Computed values

CdSiP2 chalcopyrite was studied in an optimally tuned hybrid with spin-orbit coupling, where its calculated band gap equals 2.06 eV. Experimentally, it has a band gap of 2.2 eV (chalcopyrite, 298 K).
CsInTe2 in C2/c was studied in HSE, where its calculated band gap equals 2.31 eV. In the lab, CsInTe2 (I4/mcm) shows a band gap of 2.16 eV.
Within HSE, K4Ce3O7(O2) in Cm is found to have a calculated band gap of 3.32 eV.
Within G0W0 with spin-orbit coupling, NbTeSeI2 in P-1 is found to have a calculated band gap of 1.67 eV.
HfTaSi2 in P21/m was studied in r²SCAN, where its calculated band gap equals 0.00 eV.
Within HSE, BaZrTeO6 in P312 is found to have a calculated band gap of 4.41 eV.
Within HSE, TcSi24O47 in P1 is found to have a calculated band gap of 2.41 eV.
Within HSE, Na2ZnGeS4 in Pc is found to have a calculated band gap of 3.72 eV.